Computed values

compound, symmetry, case, functional, remark, result
CaPdGa, P21/c, "+3% biaxial strain in the (100) plane, other dimensions held", DFT (PBEsol), -, "electronic density of states near the Fermi level (within about 0.4 eV) 0.429 states/eV per atom; ΔE vs. the undeformed cell 13.76 meV per atom; average in-plane normal stress (+ tensile, − compressive) 3.317 GPa"
MnCoPd2Ni8, "P-1, #2", -, DFT (PBEsol), -, calculated bandgap 0.0 eV
Cs3Nb2S11, "C2/c, #15", -, hybrid DFT (HSE06), doubtful: the differences between the cells may be largely numerical noise or rounding, me* 4.49 m0
Li2CrI4, "C2/m, #12", -, SevenNet-l3i5 (machine-learned potential), -, Voigt–Reuss–Hill shear modulus 7.64 GPa; isotropic Young's modulus in the Voigt–Reuss–Hill (VRH) scheme 19.68 GPa; highest Gamma-point phonon wavenumber of the calculated cell 242.8 1/cm; ν (Hill average) 0.288; polycrystalline longitudinal sound velocity 2.435 km s⁻¹; vt (polycrystal) 1.330 km s⁻¹
Mn2Co4AlGe, "P4/mmm, #123", +3% axial strain along [001] at fixed cross-section, DFT (r2SCAN), -, nearest-neighbor distance averaged over all atoms 2.477 Å; shortest bond length from Ge to its first coordination sphere 2.472 Å; longest Ge–X distance (X = first-shell neighbor) 2.472 Å
moncheite (PtTe2), -, -1% isotropic strain within the (0001) plane, DFT-LDA, doubtful: it relaxed to a cell whose proportions differ from the given one's by over 8%, "electronic density of states near the Fermi level (within about 0.2 eV) 0.448 states/eV per atom; average Fermi velocity 5.522 10⁵ m/s; ΔE vs. the undeformed cell 2.712 meV per atom; average in-plane normal stress (+ tensile, − compressive) -1.803 GPa"
ordered LuSe0.8S0.2, "I4/mmm, #139", -, PET-OMAD-S (machine-learned potential), -, mean atomic volume 21 Å³ per atom
Sr2SiS4, "P21/m, #11", -, GLLB-SC, -, directionally averaged hole effective mass (harmonic mean) 0.895 m0